{"formula": "Li-Ta co-doped wurtzite GaN with 4.17% Li and 4.17% Ta on the cation sites", "case": "stress-free, one quasi-random Ga44Li2Ta2N48 cell", "xc": "r2SCAN+rVV10", "remark": "not checked against measurements", "electromechanical coupling kt² [%]": 2.1}
{"formula": "Na-Y co-doped wurtzite ZnO with 16.7% Na and 16.7% Y on the cation sites", "case": "stress-free, one quasi-random Zn32Na8Y8O48 cell", "xc": "DFT-LDA", "remark": "not checked against measurements; functionals disagree widely", "electromechanical coupling kt² [%]": 13.7}